Simulation summary

We ran HSE06 hybrid DFT on Ti2ZrGeO8 [Cm] and found that its calculated smallest direct gap is 4.481 eV.
We ran HSE06 hybrid DFT on K2NaYCl6 [R-3] and found that its calculated smallest direct gap is 6.741 eV and its median energy of the optical transitions is 11.15 eV.
We ran GLLB-SC on Mg3Sr3SeTeS4 [C2] and found that its calculated smallest direct gap is 3.873 eV.
We ran r2SCAN meta-GGA on cubic KCdF3 [Pm-3m] (on the lattice of RbCdF3) and found that its calculated smallest direct gap is 5.456 eV.
When SO2Cl2 [Fdd2] (at a pressure of 1 GPa) is calculated with ωB97X, the calculated smallest direct gap is 11.20 eV.
When MgPb5O6 [P4mm] (at 3 GPa) is calculated with r2SCAN+rVV10, the calculated smallest direct gap is 2.279 eV.
When ordered In0.25Sc0.25Al0.5N [I-4m2] is calculated with M11, the calculated smallest direct gap is 8.575 eV.
We ran DD-RSH-CAM on CaSr5O6 [C2/m] and found that its calculated smallest direct gap is 6.390 eV.
Experimentally, unstrained InSe (rhombohedral, R3m) has a smallest direct gap of 1.35 eV. When γ-InSe (under biaxial strain of +2.4% in the (10-10) plane) is calculated with GW (G₀W₀@r2SCAN), the calculated smallest direct gap is 1.452 eV.
We ran DSH on ZnBa2O3 [Immm] and found that its calculated smallest direct gap is 3.234 eV.
We ran HSE06+D3 on YSeCl [Pmmn] and found that its calculated smallest direct gap is 3.324 eV and its median energy of the optical transitions is 7.523 eV.
When Ba3ZnSe4 [R-3c] (+0.8% uniaxial strain along [0001]) is calculated with evGW@r2SCAN, the calculated smallest direct gap is 3.205 eV and the median energy of the optical transitions is 6.998 eV.
We ran DFT-LDA on BiScH2ClI3 [P3m1] and found that its calculated smallest direct gap is 0.871 eV.
We ran DSH on InK2H5 [P4/mmm] and found that its calculated smallest direct gap is 3.840 eV.
When ordered BaSn0.25Ge0.75O3 [P1] (under biaxial strain of +1% in the (001) plane) is calculated with r2SCAN0, the calculated smallest direct gap is 5.824 eV.
When C2H4N2S2 [P2_1/c] is calculated with CAM-B3LYP, the calculated smallest direct gap is 6.120 eV.